Calculated properties

## amorphous Ga-Zn oxide (Ga:Zn = 5:1), Zn atom (bonded to 4 O; 2.39 Å from the defect) at interstitial H (charge -1; as a hydroxyl; nearest metals Ga at 2.3 Å, Zn at 2.4 Å, Ga at 2.5 Å, Ga at 2.6 Å and Ga at 2.7 Å)
r2SCAN results
remark: not checked against measurements; a learned potential made the glass; metals trap two of the electrons, and in HSE06 such forms are almost never as stable as charge +1; includes a lasting rearrangement of the glass; without the cell's charged background, about 0.2 eV higher per unit of positive charge; with the core hole its sign may differ
Zn 1s binding energy shift in the initial-state approximation, relative to the Zn mean in the pristine film: -0.18 eV
Zn 1s binding energy shift in the initial-state approximation, relative to the same atom without the defect: 0.14 eV

## the reaction HI* + O* → OH* + I* on Al/Ir-terminated IrAl(110)
rev-vdW-DF2 results
remark: not checked against measurements
reaction energy for separately adsorbed reactants and products: -1.40 eV